DFT results

ZrSSe (P3m1) | GW (G0W0 from PBE) | calculated lowest direct band-gap energy E_dir 1.524 eV
Sb₂CoNiO₆ (P4mm) | DFT (PBEsol) | mean atomic volume 11.1 Å3/atom
D022 niobium trialuminide, +2.25% (001) biaxial strain | DFT (PBEsol) | mean atomic volume 16.3 Å3/atom
indium lead niobium oxide (InPb₂NbO₆) (P4/mmm) | DFT (r2SCAN) | hole effective mass m_h* harmonically averaged over directions 0.670 m_e
ZrSnO4 (Cmmm), -3% biaxial strain in the (010) plane | rigid-ion Morse (force field) (remark: without LO-TO splitting) | highest optical phonon frequency at Γ 980 cm-1
Ru2MnO6 (R-3m) | PBE+U | lattice parameter a 9.702 Å | c-axis length 10.66 Å
hafnium zirconium titanium oxide (HfZrTi₂O₈) (C222), +3% strain along [010], no Poisson relaxation | DFT (r2SCAN) | ΔE vs. the undeformed cell 7.613 meV per atom | uniaxial stress (tension positive) 6.649 GPa
Ti₂CS₂ (I4/mmm), at p = 6 GPa | DFT (LDA) (remark: doubtful) | electronic density of states near the Fermi level (within about 0.2 eV) 0.312 states/eV per atom
Fe4SnGe7 (Amm2), +2% biaxial strain in the (100) plane | DFT (PBEsol) | calculated band gap 0.00 eV
LiCs₃BrICl₂ (P4/mmm) | DFT (PBEsol) (remark: doubtful) | hole effective mass m_h* harmonically averaged over directions 1.108 m_e
palladium platinum nickel germanide (Pd₃Pt₂NiGe₃) (Pm) | r2SCAN+rVV10 | electronic density of states near the Fermi level (within about 0.2 eV) 0.229 states/eV per atom
B₅AlN₆ (P3m1) | DFT (PBEsol) | K_0 331 GPa
Zn-Al compound Zn₂Al₃ (C2/m), +1% (100) biaxial strain | DFT (PBE) | electronic density of states near the Fermi level (within about 0.2 eV) 0.350 states/eV per atom
GeSi₃ (R3m), +4.5% biaxial (0001) strain at constant perpendicular cell length | GW (G0W0 from PBE) | calculated lowest direct band-gap energy E_dir 0.682 eV
manganese orthotellurate (R3̄), +1% strain applied along the [112̄0] axis | MACE-MPA-0 (machine-learned potential) | ΔE vs. the undeformed cell 0.525 meV per atom | uniaxial stress (tension positive) 1.327 GPa
Ru-Co-Pt-Ni compound RuCoPtNi (Pmmm) | WC | mean atomic volume 12.5 Å3/atom